DFT results

CuC₄N₂H₄Cl₂, C_N[0] in a sheet, 26-site supercell
functional: HSE
E_vac − E_CBM: 4.5 eV